DFT results

Q: What does r²SCAN give for the (111) face of bcc elemental chromium (11.4 Å thick layer)?
A: The work function is 4.15 eV.
In the lab, Cr (Im-3m) shows a work function of 4.6 eV (clean surface).

Task: estimate the WC result for the (101̄0) face of HfZr₂N₃ (P3̄m1) (11.2 Å thick layer).
Answer: work function 3.33 eV

Q: What does GGA-PBEsol give for the (010) face of HfZrCN (P2₁/m) (9.7 Å thick layer)?
A: The work function is 3.28 eV.

Task: estimate the GGA-PBE result for the (100) surface of IrO2 (P42/mnm) (9.1 Å film).
Answer: work function 6.36 eV

Q: What does DFT-LDA give for the (001) face of FeSi-type cobalt monosilicide (4.4 Å thick layer)?
A: The work function is 4.85 eV.
In the lab, CoSi (P213) shows a work function of 4.87 eV (polycrystal).

Q: What does GGA-PBEsol give for the (100) face of TiVO₄ (Cmmm) (6.4 Å thick layer) (remark: doubtful)?
A: The work function is 5.28 eV.

Task: estimate the rev-vdW-DF2 result for the (112̄0) face of Co₂NiSi₆ (P3̄m1) (7.5 Å thick layer).
Answer: work function 5.19 eV

Q: What does r²SCAN give for the (112̄0) face of CoAgAl (P3m1) (7.0 Å thick layer)?
A: The work function is 4.29 eV.